DFT results

According to rVV10, a Ta dopant on a vanadium site (Ta_V) in 1T-vanadium diselenide (1 in 9) has a density of states within about 0.4 eV of the Fermi level of 0.692 states/eV per atom, a spin polarisation near the Fermi level of 34.20 %, a net spin moment of the cell of 7.345 μB and a largest spin moment on one atom of 0.973 μB.

According to HSE, Y7Pd2S2 [Imm2] has a calculated band gap of 0.00 eV.

At the HSE level, a (110)-oriented film of calcium aluminum nitride Ca4Al2N (about 8 Å thick (on the ordered crystal's own axes), with Sr for the outermost Ca) shows a work function of 2.49 eV.

According to r²SCAN, a Pt dopant on a Pd site (Pt_Pd) in L12 Pd3Sn (1 in 24) has a substitution energy of 0.09 eV.

According to PET-OMat-S (machine-learned potential), Zr4VN4 [I4/m] has a bulk modulus of 174 GPa.

At the r²SCAN+D3(BJ) level, a neutral Zn interstitial in Ca3Zn [Cmcm] (24-atom cell, Ca-rich) (remark: doubtful) shows a defect formation energy of 0.55 eV.

At the HSE level, the lanthanum nickel nitride LaNiN [P42/mmc] shows an elastic constant C33 of 212.0 GPa, an elastic constant C44 of 38.02 GPa and a Poisson's ratio (Hill average) of 0.328.

At the r²SCAN level, Sr3AsSb [Pmmn] shows a calculated band gap of 1.21 eV.

At the HSE level, neutral antisite Zn on the Cd sublattice (Zn_Cd) in cadmium zinc telluride CdZn3Te4 [P1] (32-atom cell) shows a calculated widest gap near the Fermi level of 1.940 eV and a calculated gap between filled and empty levels of 1.940 eV.

At the r²SCAN level, a neutral K vacancy (10-fold site) in K2P3 [Fddd] (40-atom cell, K-rich) shows a defect formation energy of 2.30 eV.

According to HSE, a (001)-oriented film of intermetallic CaPdIn2 (about 8 Å thick) has a work function of 3.82 eV.

According to r²SCAN, a Zn dopant on a Mn site (Zn_Mn) (next to 4 Co and 4 Mn) in intermetallic Mn2CoAl [F-43m] (1 in 16) has a substitution energy of 0.08 eV.

At the SCAN level, a Nb dopant on a Zr site (Nb_Zr) in dizirconium silicide [I4/mcm] (1 in 16) shows a density of states within about 0.4 eV of the Fermi level of 0.510 states/eV per atom.

According to r²SCAN, intermetallic Pd4CuSn (010) [C2/m] (8.6 Å film) has a surface energy of 1.53 J/m².

At the HSE level, an As dopant on a Te site (As_Te) (next to 2 Cd and 2 Mg) in magnesium cadmium telluride MgCd3Te4 [Amm2] (1 in 16) shows a calculated widest gap near the Fermi level of 1.773 eV and a calculated gap between filled and empty levels of 0.000 eV.

At the GAM level, neutral antisite P on the Cu sublattice (P_Cu) (site 2 of 2) in MgCu2P2O8 [P1] (26-atom cell) shows a net spin moment of the cell of 0.001 μB and a largest spin moment on one atom of 0.547 μB.

According to LDA, a Sb dopant on a Mg site (Sb_Mg) in post-perovskite magnesium metasilicate (1 in 12) has a net spin moment of the cell of 1 μB and a largest spin moment on one atom of 0.272 μB.

At the v2-sregTM level, intermetallic TaRu (100) [Cmmm] (12.2 Å film) shows a work function of 3.99 eV.

At the LDA level, intermetallic LuAu4 (100) [I4/m] (9.9 Å film) shows a density of states within about 0.2 eV of the Fermi level of 0.384 states/eV per atom.

At the HISS level, intermetallic SrRh2Sn2 [I4/mmm] shows a calculated band gap of 0.00 eV.

At the GGA-PBEsol level, the francium mercury arsenide Fr4HgAs2 [C2/m] (remark: doubtful: it relaxed to a cell whose proportions differ from the given one's by over 8%) shows a volume of 47.5 Å³ per atom.

According to HSE, a Ni dopant on a Pt site (Ni_Pt) in L12 Fe3Pt [Pm-3m] (1 in 8) (remark: doubtful: the cells may be in different spin or electronic states, so their differences needn't come from the stated change) has a density of states within about 0.4 eV of the Fermi level of 0.344 states/eV per atom, a spin polarisation near the Fermi level of -50.10 %, a net spin moment of the cell of 78.11 μB and a largest spin moment on one atom of 3.289 μB.

According to WC, intermetallic LaYPt2 (110) [Amm2] (10.2 Å film) (remark: doubtful: it includes the strain energy of another functional's geometry) has a surface energy of 1.06 J/m².

According to r²SCAN, the samarium cesium selenide SmCsSe2 [R-3m] has a density of states within about 0.4 eV of the Fermi level of 1.025 states/eV per atom, a spin polarisation near the Fermi level of 96.49 % and a largest spin moment on one atom of 5.282 μB.

At the r²SCAN level, Sn substituting for Ga in CaPtPdGa2 [I-4m2] (1 in 10) shows a density of states within about 0.4 eV of the Fermi level of 0.472 states/eV per atom.

According to PET-OMat-S (machine-learned potential), intermetallic Y2ZrRh3 [P-3m1] has a lowest optical phonon at the zone centre (negative if imaginary) of 79.52 cm⁻¹.

At the LDA level, a neutral Ba-on-As antisite in Ba2As [Fm-3m] (24-atom cell, As-rich) shows a defect formation energy of 6.21 eV.

According to HSE, CdZn5O6 [C222] has a calculated widest gap near the Fermi level of 2.047 eV and a calculated gap between filled and empty levels of 2.047 eV.

According to GGA-PBEsol, In6Se3S5 [Cm] has a density of states within about 0.4 eV of the Fermi level of 0.303 states/eV per atom, a highest zone-centre vibration of the computed cell of 269.0 cm⁻¹ and an energy of mixing from In3S4 and In3Se4 in the Fd-3m structure of 4.752 meV/atom.

According to r²SCAN, intermetallic LaIrZn [Imma] has a lattice constant a of 5.190 Å, a lattice constant b of 5.806 Å, a lattice constant c of 7.656 Å, a density of 11.42 g/cm³, a mean distance to the nearest neighbour of 2.821 Å and a mean distance from Zn to its 6 nearest neighbours of 2.685 Å.

At the optB88-vdW level, the hafnium tantalum vanadium carbide HfTaVC2 [R3m] shows a density of states within about 0.4 eV of the Fermi level of 0.453 states/eV per atom.

At the optB88-vdW level, an Au dopant on a Hf site (Au_Hf) in NaCl-type hafnium carbide (1 in 16) shows a density of states within about 0.4 eV of the Fermi level of 0.186 states/eV per atom.